crystal & symmetry & system & method & remark & result \\
\hline
oxygen interstitial (O_i) in a-InGaZnO$_{4}$ quenched at a rate of 3 K/ps & - & at a site where it rests at charge 0 as a peroxide ion, with O bonded to Zn at 2.08 Å, Ga at 2.20 Å, Zn at 2.21 Å, and O bonded to Ga at 1.93 Å, In at 2.20 Å & HSE06 (relaxed in HSE06) & a learned potential made the glass; not checked against measurements, and a related check on crystals missed; one site in one model & effective correlation energy U 0.05 eV \\
hydroxylated α-Al$_{2}$O$_{3}$(0001) (15.3 bridging OH/nm²) & - & band of the bend of CH bonded to two C and Hf (the 2nd highest in wavenumber of 8 such; one mode per cell) at the reacting site after the step O-H* + Hf(MeCp)2Me(OMe) → O-Hf(MeCp)2(OMe)* + CH4, computational cell 1.4 nm² in area & DFT-PBEsol & not checked against measurements; the product may have lower forms & infrared intensity (per cell, field normal to the surface) 0.3 km/mol \\
gaseous TiCp(OMe)⁺ & - & doublet, cation of: (cyclopentadienyl)(methoxo)titanium & ωB97X-D3(BJ) & - & Hirshfeld charge on the Ti atom 0.78 e; Hirshfeld charge on the cyclopentadienyl ligand 0.27 e; Hirshfeld charge on the methoxo ligand -0.05 e; Hirshfeld spin population on the Ti atom 0.97; Hirshfeld spin population on the cyclopentadienyl ligand 0.04; Hirshfeld spin population on the methoxo ligand -0.01 \\
Al-terminated θ-CuAl2(100) with a flat, clean surface & - & slab cut with (Al) as the second layer, 1.09 Å beneath the top one, surface area per cell 115 Å² & DFT (r2SCAN) & the bare face reconstructs in this cell & relaxation of the top interlayer spacing (negative if it contracts) -24.2 % \\
the reaction CH2CHCH* → C2H2* + CH2* on Cu(111) & - & - & rev-vdW-DF2 & not checked against measurements & reaction energy (each species adsorbed separately) 1.00 eV \\
m-HfO$_{2}$ & - & hydrogen-lanthanum pair (H$_\text{i}$–La$_\text{Hf}$), charge -1, spin 1/2, about C1 symmetry, nucleus: Hf with 7 O at 2.07 to 2.27 Å, 3.15 Å from the atom with the most spin & DD-PBE0 on HSE06 geometries & this charge is never the stable one & net spin on the atom (in its Voronoi cell) 0.184 electrons \\
reaction cyclo[C(CH2CH3)CH2CH2CHCH]* → EtCpH* + H* on Mo(110) & - & EtCpH: 1-ethylcyclopentadiene & rev-vdW-DF2 & - & C-H distance in the transition state (breaking bond) 1.53 Å; magnitude of the transition state's imaginary frequency (rigid slab) 928 cm-1; net Bader charge on the adsorbate in the transition state -1.07 e; zero-point correction to the forward barrier -0.12 eV \\
an isolated pair of neutral Cd and Au atoms & - & lowest electronic state found, spin-unrestricted & scalar-relativistic r2SCAN & spin-contaminated, so the true ground state's may differ & net number of unpaired spins (0.5 Å apart) 1 \\
amorphous HfO$_{2}$ sandwiched between TiN(001) electrodes with 5.2 additional O atoms/nm² & - & added O atom (bonded to 2 Hf at 1.88 to 1.95 Å with an angle of 137°; 4.3 Å into the amorphous HfO2 from the electrode's outer plane) at interstitial O (4.3 Å into the amorphous HfO2 from the electrode's outer plane) in a stack & LAK ΔSCF on r2SCAN geometries & atoms' shifts narrowly missed their lab check; one small model of the interface; the stack has a lower, rebuilt form; includes a wider rearrangement of the stack; atoms move off their sites; the shift's zero is unsure by a few tenths of an eV & core-level O 1s binding-energy shift (relative to the mean line 3 to 5.5 Å from the metal in the amorphous HfO2 without the defect) -0.48 eV \\
AlN(0001), with OH on three in four of the top Al atoms and H2O on the rest & - & band of the Al-O stretch of OH2 bonded to Al (mixed with the motion of the slab's own bonds; 2 modes per cell), 1.0 nm² cell & DFT-PBEsol & the slab has an unscreened polarization field & harmonic wavenumber (intensity-weighted mean) 609 cm-1 \\
amorphous SiO2 with 4.1 OH per nm² & - & CF3C2H4SH adsorbed, 1.45 nm² cell & transition-state theory on optB88-vdW//r2SCAN+rVV10 & not checked against measurements; one patch of a glass that a learned potential made; the slab has a lower form & Arrhenius activation energy of molecular desorption (250 °C) 0.84 eV; log10 of the rate constant of molecular desorption in s⁻¹ (150 °C) 7.3; log10 of the rate constant of molecular desorption in s⁻¹ (250 °C) 9.2; log10 of the rate constant of molecular desorption in s⁻¹ (350 °C) 10.5; log10 of the rate constant of molecular desorption in s⁻¹ (450 °C) 11.4 \\
bulk MgCl$_{2}$ crystal & R-3m & etch reaction MgCl2(s) + 2 HCOOH(g) → Mg(HCOO)2(g) + 2 HCl(g) & RPBE//r2SCAN+rVV10 & only r2SCAN+rVV10 has a lab check's verdict & overall reaction energy per atom removed 1.25 eV \\